Simulation summary

| compound | space group | case | theory | remark | result |
|---|---|---|---|---|---|
| CuO (cupric oxide) | P63mc, #186 | - | PBE | - | density of states within about 0.2 eV of the Fermi level 1.122 states/eV per atom; mean Fermi velocity 2.275 10⁵ m/s |
| tantalum niobium nitride Ta2NbN3 | P-6m2, #187 | -0.8% uniaxial strain along [1-100] | PBE | - | lattice constant a 2.939 Å; lattice constant c 8.693 Å; density 12.62 g/cm³; mean distance to the nearest neighbour 2.226 Å; shortest distance from N to its first shell of neighbours 2.223 Å; longest distance from N to its first shell of neighbours 2.241 Å |
| chromium vanadium hafnium nitride CrVHfN3 | I4mm, #107 | - | MACE-MPA-0 (machine-learned potential) | - | shear modulus (Hill average) 88.93 GPa; Young's modulus (Hill average) 234.6 GPa; elastic constant C11 399.1 GPa; elastic constant C12 198.5 GPa; elastic constant C13 119.7 GPa; elastic constant C33 308.1 GPa |
| Ni2Au2In3Sn3 | P3m1 | +1.6% biaxial strain in the (10-10) plane, other dimensions held | PBEsol | - | mean distance to the nearest neighbour 2.653 Å; shortest distance from Au to its first shell of neighbours 2.629 Å; longest distance from Au to its first shell of neighbours 3.087 Å |
| ordered W0.75Mo0.25O3 | P4mm, #99 | - | PBEsol | - | calculated band gap 0.15 eV |
| silver zinc indium sulfide Ag2ZnIn2S5 | P3m1, #156 | - | PBE+D3(BJ) | - | formation energy -0.35 eV per atom |
| NbWMo2Se8 | P-6m2 | +1.5% uniaxial strain along [1-100], other dimensions held | GFN1-xTB (tight binding) | doubtful: it relaxed to a cell whose proportions differ from the given one's by over 8% | calculated band gap 0.00 eV |
| hexagonal Li3P | P63/mmc | +1% biaxial strain in the (11-20) plane, other dimensions held | PBEsol | without LO-TO splitting | highest zone-center phonon frequency 475 cm⁻¹ |
| LaIr3GeSi | P6/mmm, #191 | -3% biaxial strain in the (0001) plane | PBEsol | - | volume 16.3 Å³ per atom |
| TiPdAgAl | F-43m | - | PBEsol | - | density 7.849 g/cm³; mean distance to the nearest neighbour 2.708 Å; lattice constant a 6.255 Å; mean distance from the Al site to its 8 nearest neighbours 2.708 Å |
| copper indium gallium oxide Cu4In3GaO8 | P2/m, #10 | - | r2SCAN | doubtful | hole mass (harmonic mean over directions) 2.854 m_e |
| Sn2SiGeO8 | P1 | - | PBEsol | - | lattice constant a 5.227 Å; lattice constant b 5.239 Å; lattice constant c 9.146 Å; density 3.563 g/cm³; mean distance to the nearest neighbour 1.782 Å; shortest distance from Ge to its first shell of neighbours 1.746 Å |
| Ba2ZnTeO6 | Fm-3m, #225 | - | PBE | without LO-TO splitting | highest zone-center phonon frequency 650 cm⁻¹ |
| CoCu3 intermetallic | R-3m, #166 | - | EAM (force field) | - | volume 11.7 Å³ per atom |
| Al4P2AsSb | P-42m, #111 | -3.6% uniaxial strain along [110], other dimensions held | MACE-MPA-0 (machine-learned potential) | - | energy relative to the unstrained cell 13.57 meV/atom; uniaxial stress, positive in tension -5.285 GPa |
| chromium tantalum telluride CrTaTe4 | P2/m, #10 | spins ferromagnetic | rev-vdW-DF2 | - | formation energy -0.22 eV per atom |